Simulation summary

## Sc3RhNi2Sn3, (10-10) film, about 13 Å thick (on the ordered crystal's own axes)
DFT-HSE06 results
work function: 3.7 eV

## YAuAgIn(110) surface (F-43m), 9.7 Å film
DFT-HSE06 results
work function: 3.8 eV

## MgNiP (P4/nmm), (100) surface, 5.6 Å film
DFT-r2SCAN results
work function: 4.2 eV

## MgZr3Pt2PdAl2 (Amm2), (110) surface, 5.2 Å film
r2SCAN+SOC results
work function: 3.7 eV

## Sr₂Pt₂In(100) surface (C2/c), 5.0 Å film
r2SCAN+D3(BJ)-ATM results
work function: 2.6 eV

## Rh₂Cu₂Zn₃(0001) surface (R-3m), 18.1 Å film
DFT-r2SCAN results
work function: 4.6 eV

## SrPd₂In(10-10) surface (P6₃/mmc), 7.9 Å film
GAM results
work function: 3.2 eV

## YScIrNi(110) surface (F-43m), 4.6 Å film
DFT-HSE06 results
work function: 3.0 eV

## Zr₄CoNi(100) surface (I422), 9.5 Å film
v2-sregTM results
work function: 2.9 eV

## Ru₃PtNi₂(100) surface (Pmma), 3.7 Å film
DFT-HSE06 results
work function: 5.0 eV

## Hf₂Ir(001) surface (I4/mmm), 15.6 Å film
DFT (LDA) results
work function: 4.4 eV

## Ni3Cu7 (C2/m), (010) surface, 7.1 Å film
DFT-HSE06 results
work function: 4.6 eV